First-principles data

Calculations on orthorhombic Dy4Se7 (Pban, No. 50) with r2SCAN meta-GGA (remark: 4f moments left out; the magnetic order is undecided) yield a net spin moment of 0.0 μB/atom.
Calculations on a dilute In solute in ScTiN2 (R-3m) with r2SCAN meta-GGA yield an In solution energy E_sol of 2.38 eV, an In solution enthalpy at saturation of 2.38 eV and a volume change per In solute atom of 7.1 Å³.
With r2SCAN+rVV10, we obtain for orthorhombic BiCuS (Pnma, No. 62) a net spin moment of 0.0 μB/atom.
With HSE06 hybrid DFT, we obtain for orthorhombic LaMgAl3O7 (Cmm2, No. 35) a calculated band-gap energy of 5.5 eV.
With r2SCAN+rVV10, we obtain for Cu2TiTe3 (C2/m) a bulk elastic modulus of 51 GPa.
Calculations on rhombohedral Sr3Pt2 (R-3, No. 148) with r2SCAN meta-GGA yield a net spin moment of 0.0 μB/atom.
With the study of doping limits (r2SCAN+rVV10, against HSE06's band edges), we obtain for Zn2GeTe4 (I-4) a VBM-referenced Fermi energy at the hole-doping limit of 0.03 eV and an n-type doping limit below the CBM of -0.017 eV.
With HSEsol, we obtain for In7SbAs8S32 (I-4) a V/N of 26 Å³/atom.
Calculations on trigonal ScNi3Ga2 (P-3m1, No. 164) with r2SCAN meta-GGA yield a shear modulus of 54 GPa and a Young's modulus of 143 GPa.
With HSE06 hybrid DFT, we obtain for orthorhombic Ba2Sn3Sb6 (Pnma, No. 62) a calculated minimum direct band gap of 0.35 eV.
Calculations on the monoclinic TiV2O6(201) surface (Cm, No. 8) with r2SCAN+U+rVV10 yield a surface energy σ of 0.9 J m-2.
With r2SCAN meta-GGA, we obtain for the (20-1) surface of Y3FeGe3 (C2/m) (remark: on (20−1), N next to Y, H to Fe and Y) a r2SCAN E_act for NH3_ads dissociation of 0.79 eV, a r²SCAN co-adsorption energy of adjacent NH3 fragments of -1.35 eV and an E_TS for NH3 dissociation in r2SCAN of -0.197 eV.
Calculations on tetragonal MgHgTe2 (I-42d, No. 122) with HSE06+D3 yield a net spin moment of 0.0 μB/atom.
With RPA, on RPBE's structures, we obtain for the orthorhombic Ni2BiS(001) surface (Pmma, No. 51) a CO adsorption energy (RPA) of -0.06 eV.
With r2SCAN+rVV10, we obtain for tetragonal Ga2SbP (I-42d, No. 122) (face: (0 0 1), rich: Sb) a surface energy of the most stable (001) termination in the Sb-rich limit of 1.03 J m-2.
With r2SCAN+U+rVV10, we obtain for monoclinic VReOF5·4H2O (P2_1, No. 4) a shear modulus of 28 GPa and a Young's modulus of 66 GPa.
Calculations on a neutral O vacancy in LaRhTeO6 (P-31c) (O-rich) with HSE06 hybrid DFT yield a formation enthalpy of 3.3 eV.
With r2SCAN meta-GGA, we obtain for the rhombohedral SnNb2(CP3O12)(PO4)3(01-15) surface (R3, No. 146) a surface energy σ of 0.8 J m-2.
Calculations on MgAl2Se2S2 (R-3m) with r2SCAN meta-GGA yield a net spin moment of 0.0 μB/atom.
With DD-RSH-CAM with spin-orbit coupling, we obtain for MgCd2Se3 (Imm2) an offset of the lowest direct gap above the band gap calculated with DD-RSH-CAM of 0.00 eV.
With HSE06 hybrid DFT, we obtain for CuAlTeS (Cc) a calculated minimum direct band gap of 2.51 eV, a D_calc of 4.56 g/cc and a formation energy ΔE_cp relative to the most competing phases of 43 meV atom⁻¹.
With RPBE, we obtain for the trigonal Zr2TiC3(10-12) surface (P-3m1, No. 164) a RPBE adsorption energy of H of -0.60 eV.
With r2SCAN meta-GGA, we obtain for the tetragonal MnAl3(110) surface (I4/mmm, No. 139) a vacuum work function of 4.3 eV.
Calculations on Ti6AlC4 (Pmma) with r2SCAN meta-GGA yield a net spin moment of 0.0 μB/atom.
With RPBE, we obtain for the monoclinic Bi2Sn4Se7(110) surface (C2/m, No. 12) a surface energy σ of 0.0 J m-2.
Calculations on the triclinic Sb16Se21S3(1-12) surface (P-1, No. 2) with r2SCAN+rVV10 yield a surface energy σ of 0.3 J m-2.
With r2SCAN meta-GGA, we obtain for monoclinic Ba4Sn2O (P2_1/m, No. 11) a D_calc of 4.83 g/cc, a formation energy ΔE_cp relative to the most competing phases of 90 meV atom⁻¹, a cohesive energy E_c of 3.81 eV/atom and a density of states at the Fermi level of 0.13 per eV per atom.
With r2SCAN+rVV10, we obtain for Cs2Pb2Te3 (I213) an E_f of -0.7 eV/atom.
Calculations on orthorhombic TiV2O4 (Cmmm, No. 65) with HSE06 hybrid DFT yield a largest local moment of 2.14 Bohr magnetons, a μ_0M of 0.00 T and a magnetic energy difference ΔE = E_other − E_FM (lowest-energy other order) of -229 meV per magnetic atom.
Calculations on the monoclinic La4YTe7(001) surface (C2/m, No. 12) with r2SCAN meta-GGA (remark: on the second side of (001), with the saddle 0.09 eV below the gas) yield a dissociative adsorption barrier of gas-phase H2O (r2SCAN) of 0.00 eV.
With r2SCAN meta-GGA, we obtain for hexagonal Y27CuB53 (P-6m2, No. 187) an E_f of -0.6 eV/atom.
With r2SCAN meta-GGA, we obtain for monoclinic BiSc6Se3 (P2_1/m, No. 11) a D_calc of 5.23 g/cc, a formation energy ΔE_cp relative to the most competing phases of 100 meV atom⁻¹, a cohesive energy E_c of 4.60 eV/atom and a density of states at the Fermi level of 0.64 per eV per atom.